DFT results

At the DFT (LDA) level, Li4HI3 (Pm-3m) (remark: doubtful: the cell and its end members may not have kept one structure) shows a ΔE_mix vs. Fm-3m LiH and Fm-3m LiI of 175.6 meV per atom.